the gas-phase reaction Ru(allyl)2(CO)2 + H2 → Ru(allyl)H(CO)2 + propene | r2SCAN-D4//PBE0-D3(BJ) (remark: not checked against measurements; oxidative addition wasn't searched) | HTS − ΣH(separated reactants) at 298 K, one step: 110.3 kJ mol⁻¹
In-Ga-Zn oxide (amorphous, 2:3:1 metal atomic ratio), Zn atom (bonded to 3 O and 1 H; to 4 O without the defect; 1.74 Å from the defect) at interstitial H (charge -1; as H on metal; nearest metals Ga at 1.6 Å, Zn at 1.7 Å, Ga at 2.5 Å, Ga at 3.0 Å and In at 3.0 Å) | r²SCAN (remark: such values missed their lab check; a learned potential made the glass; usually not the lowest form at this charge; includes a lasting rearrangement of the glass) | ⁶⁷Zn quadrupolar coupling constant C_Q: 23.1 MHz | η (EFG): 0.56
Sr + Au system (two neutral atoms in free space), head-on impact, CM-frame energies, lowest electronic state obtained | scalar-relativistic Hartree-Fock (remark: not checked against measurements) | distance of closest approach at 1 eV: 2.227 Å | distance of closest approach at 3 eV: 2.062 Å | distance of closest approach at 10 eV: 1.782 Å | distance of closest approach at 30 eV: 1.503 Å | distance of closest approach at 100 eV: 1.209 Å | distance of closest approach at 300 eV: 0.964 Å
aqueous Si–O bond cleavage by H2O, assisted by H3PO4, in the low-k organosilicate model cluster Si(OSiH3)2(CH3)-OSiH3, 3 additional explicit water molecules, 1 M etchant, associative mechanism | LC-ωPBE-D3(BJ)/SMD//B3LYP-D4 (remark: this method missed its lab check) | effective activation Gibbs energy at 25 °C (maximum rise above the lowest preceding minimum, reactants included): 101.6 kJ mol⁻¹ | per-bond log10 TST rate (rate in s⁻¹) for 1 M etchant at T = 25 °C: -5.0